First-principles data

Within DFT (r2SCAN), tetragonal ScLuLi2O4 in I-4m2, #119 is found to have a V/N of 11 Å³/atom.